Simulation summary

sphalerite-type cadmium telluride was studied in r2SCAN+rVV10, where its hydrostatic charge constant (d_h) equals 0.0 pC/N, its largest shear piezoelectric strain constant equals 4.51 pC/N and its maximum thickness-shear electromechanical coupling coefficient k² equals 0.4 %.
silver aluminum telluride (No. 122) was studied in Boltzmann equation in r2SCAN+rVV10, where its wave-like tunneling fraction of the lattice thermal conductivity at 300 K from the Boltzmann transport equation with r2SCAN equals 6.00 %, its κ_lat anisotropy (most conductive over least conductive direction) at T = 300 K in r2SCAN with a dispersion correction equals 1.11, its vdW-corrected r2SCAN phonon thermal conductivity κ_ph in the direction of poorest heat conduction at 300 K equals 1.43 W m⁻¹ K⁻¹, its mean relative phonon linewidth at 300 K (dispersion-corrected r2SCAN) equals 2.7 % and its lattice thermal conductivity (κ_xx + κ_yy + κ_zz)/3 at 300 K (r2SCAN, BTE) equals 1.53 W m⁻¹ K⁻¹.
Within r2SCAN, of the electrons alone, at long wavelengths, LaYO2(O2) (Cm) is found to have a birefringence magnitude of 0.107 and a refractive index n of 2.009.
A (023)-oriented surface of Ga7BN8 (No. 8) was studied in r2SCAN, where its surface energy γ equals 1.70 J/m^2.
Within Meep, on r2SCAN, CoBe2 (No. 227) is found to have a dense L/S contrast of the mask of 96.0 % and a two-pitch best-focus delta of the mask of 7.4 nm.
Within HSE06, Cu2SeBr (No. 122) is found to have a ρ of 5.29 g/cm³ and an energy relative to competing phases of 88 meV/atom.
Within HSE06, PbCuF6 (No. 2) (remark: without scattering by spins) is found to have a κ_ph(300 K) along a from HSE06 Boltzmann transport calculations of 2.72 W m⁻¹ K⁻¹, a bb component of the lattice thermal conductivity tensor at 300 K (BTE with HSE06 force constants) of 2.14 W m⁻¹ K⁻¹, a HSE06 lattice thermal conductivity κ_lat in the c direction at 300 K from the phonon Boltzmann equation of 3.46 W m⁻¹ K⁻¹, an average lattice thermal conductivity without isotope scattering at 300 K from the Boltzmann transport equation using HSE06 of 2.57 W m⁻¹ K⁻¹ and a κ_L along the highest-κ_L direction (BTE, HSE06, 300 K) of 3.49 W m⁻¹ K⁻¹.
Within r2SCAN+U, LiMnP2O7 (P21) is found to have a max. atomic moment of 3.36 μB, a μ_0M_s of 0.36 T and an energy gain of the FM state over the most stable alternative spin configuration of 2 meV per magnetic atom.
Within derived from displacements and Berry phases for the dielectric response (r2SCAN+U), Ba8Mn8O21 (Pm) is found to have a lowest polar phonon frequency of 59 cm⁻¹.
Within r2SCAN+rVV10, perovskite yttrium scandate is found to have a ρ of 4.97 g/cm³, an energy relative to competing phases of 3 meV/atom and an E_coh of 7.34 eV atom⁻¹. As measured, it has a density of 4.931 g/cm³ (perovskite, from unit-cell volume).
Within r2SCAN, Ca2Rh3P (No. 166) is found to have a ΔH_f of -0.79 eV atom⁻¹.
Within r2SCAN, quasi-harmonic to first order, antiperovskite Ce3AlN (Pm-3m) is found to have a r²SCAN orientation-averaged coefficient of linear thermal expansion at 300 K of 8.97 ppm/K, a linear thermal expansivity α averaged from 300 K to 1000 K using the r2SCAN meta-GGA of 9.0 ppm/K, a r2SCAN-calculated mean Grüneisen constant at 300 K of 0.97 and a r2SCAN thermal pressure coefficient at 300 K of 1.62 MPa/K.
The (110) surface of LiSi2N3 (Cmc21) was studied in r2SCAN, where its ionization potential equals 5.68 eV.
K2PdAs2 (No. 63) was studied in HSE06, where its computed smallest direct gap equals 1.60 eV.
Within r2SCAN, Sc6IrO12 (No. 148) is found to have a ΔH_f of -3.19 eV atom⁻¹.
Within r2SCAN+U, Mg3FeSi2O8 (No. 26) is found to have a magnetic moment of 0.00 Bohr magnetons per atom.
A (011)-oriented surface of Li5ReN4 (No. 59) was studied in r2SCAN+rVV10, where its surface energy γ equals 0.89 J/m^2.
Within r2SCAN+rVV10, CuCd2InSe4 (Cm) is found to have an incompressibility of 56 GPa.
Tl3NbO4 (Imm2) was studied in r2SCANh, where its computed energy band gap equals 3.43 eV.
YMgZn4 (No. 191) was studied in isotropic Eliashberg theory in r2SCAN, where its superconducting critical temperature T_c (isotropic Migdal–Eliashberg, r2SCAN) equals 1.2 K.
Within Boltzmann equation in r2SCAN, TiSn2O6 (P-421m) is found to have a wave-like tunneling fraction of the lattice thermal conductivity at 300 K from the Boltzmann transport equation with r2SCAN of 11.13 %, a mean phonon Γ/ω at 300 K (r2SCAN BTE) of 3.01 %, a lattice thermal conductivity (κ_xx + κ_yy + κ_zz)/3 at 300 K (r2SCAN, BTE) of 7.07 W m⁻¹ K⁻¹ and a direction-averaged κ_L (r2SCAN, 300 K, 20 nm grains) of 3.59 W m⁻¹ K⁻¹.
Within r2SCAN, ZrTaSb (I4/mmm) is found to have a ΔH_f of -0.54 eV atom⁻¹.
Within r2SCAN, from the Fermi surface, Hf4SiN2 (No. 63) is found to have an average Drude plasma frequency of 2.86 eV.
La2MgNiO6 (R-3) was studied in r2SCAN+U+rVV10, where its rigidity modulus equals 76 GPa and its E equals 200 GPa.